PBE0-1/3 run on GeClF (Pnma) finished: calculated smallest direct gap = 5.206 eV
GW (G0W0 from HSE06) run on Cs2LiBiCl6 (Fm-3m) finished: calculated smallest direct gap = 6.320 eV
HSE06 run on lanthanum nitride (I-43m, #217), in the LaO lattice finished: calculated smallest direct gap = 1.254 eV
r2SCAN+rVV10+SOC run on CdCaK2Sb2 (P-4m2, #115), +2.4% uniaxial deformation along [100] finished: calculated smallest direct gap = 0.942 eV
HSE06 run on ordered BeSe0.25Te0.75 (P-4m2, #115), at 6 gigapascals finished: calculated smallest direct gap = 2.382 eV
HSE06 run on Cs2GeCl5I (I4mm, #107), +0.75% (110) biaxial strain finished: calculated smallest direct gap = 2.208 eV
HSE06+D3 run on ScI3 (R-3), +3% biaxial strain in the (0001) plane, other dimensions held finished: calculated smallest direct gap = 3.482 eV, energy relative to the unstrained cell = 7.605 meV/atom, mean in-plane stress, positive in tension = 0.992 GPa
PBEsol run on Sr2CN2BrI (Cm, #8) finished: calculated smallest direct gap = 4.328 eV
TM run on InSc2N3 (P-3m1, #164) finished: calculated smallest direct gap = 2.193 eV
rMS-RPBEl run on CdGeIn4O8 (R3m) finished: calculated smallest direct gap = 1.222 eV
HISS+SOC run on BiSrBaAsO6 (R3, #146) finished: calculated smallest direct gap = 4.150 eV
PBEsol run on TaRuAs (F-43m), +1.5% biaxial strain in the (111) plane finished: calculated smallest direct gap = 0.704 eV